DFT results

compound; method; shear elastic modulus [GPa]; Young's modulus [GPa]
stannite Cu2HgSnTe4; r²SCAN; 20; 54